DFT results

Formula  Symmetry  System  Method  Remark  Result
GdAuGa2  Cmcm  -  r²SCAN  -  elastic shear modulus 48 GPa; Young's modulus 124 GPa
SnIrSe  Pbca  -  r²SCAN  -  volumetric mass density 10.67 g/cm3; E_coh 4.67 eV/atom
(211) CaTi3N surface  P4/mmm  -  r²SCAN  perhaps lowered by a distortion  surface energy 0.8 J m⁻²
Sc2GeO5  C2/c  -  derived from HSE06, and from the study of self-trapping (r2SCAN, with the carrier's self-interaction removed), with any spin-orbit correction  -  calculated bandgap with any SOC correction, minus the depth of the hole polaron level 3.63 eV
(0001) SnSiTe3 surface  P-31m  -  the study of adsorption in HSE06 (starting from r2SCAN+rVV10's structures)  -  HSE06 adsorption energy of CO 0.03 eV
CuInSiSe4  I-4  -  DD-RSH-CAM with spin-orbit coupling  -  calculated DD-RSH-CAM minimum direct gap minus fundamental gap 0.00 eV
CaAcAl  P63/mmc  -  r²SCAN  -  formation energy -0.3 eV/atom
TiRuAs  Ima2  -  r²SCAN  -  volumetric mass density 8.36 g/cm3; formation energy with respect to competing phases 19 meV/atom; E_coh 5.40 eV/atom; N(EF) 0.50 per eV per atom
MnSn(PO4)2  P21/m  -  HSE  -  formation energy -2.1 eV/atom
Ba4Zr3TiO12  Im-3m  -  HSE  -  calculated Eg (with SOC) 4.11 eV
wurtzite-stannite Cu2MgSiS4  -  Zn interstitial defect (Zn_i)  r2SCAN, against HSE06's band edges  -  depth of the donor charge transition level from the CBM 1.37 eV; ionization energy of the deepest defect level, measured from the nearer band edge 1.37 eV
Ti8O13  R-3  -  r2SCAN+rVV10  -  volumetric mass density 4.11 g/cm3; formation energy with respect to competing phases 51 meV/atom; E_coh 6.87 eV/atom